Simulation summary

formula & space group & case & theory & ε_∞ used in AMSET \\
\hline
antifluorite beryllium carbide & - & - & perturbation theory (r2SCAN) & 6.6 \\
Cu2Zn3(AsO4)4 & #1 & - & perturbation theory (r2SCAN+U) & 5.0 \\
BeCdSn2P4 & #82 & - & perturbation theory (r2SCAN) & 10.3 \\
Be2Ge2AsP3 & #5 & - & perturbation theory (r2SCAN) & 10.0 \\
PbCu2O2 & #15 & temperature: 600, bands: hse06, carriers: holes, doping: 19 & perturbation theory (r2SCAN+U) & 7.0 \\
MgAl2Te4 & #82 & - & perturbation theory (r2SCAN) & 6.3 \\
ullmannite-type BiIrSe & - & - & perturbation theory (r2SCAN) & 20.7 \\
CuCdAuSiTe4 & #82 & - & perturbation theory (r2SCAN) & 12.4 \\